Formula & System & Theory & Remark & Nuclear quadrupole coupling constant C_Q of ⁶⁷Zn [MHz] \\
\hline
amorphous InGaZnO4 of low density (5.53 g/cm³) & Zn atom (bonded to 4 O; 3.39 Å from the defect) at interstitial H (charge -1; as H on metal; nearest metals Ga at 1.5 Å, Ga at 2.5 Å, Ga at 2.6 Å, Zn at 3.2 Å and Ga at 3.4 Å) & LAK on r2SCAN geometries & such values missed their lab check; a learned potential made the glass; usually not the lowest form at this charge; includes a lasting rearrangement of the glass; the sign means little, as η is near 1 & 19.7 \\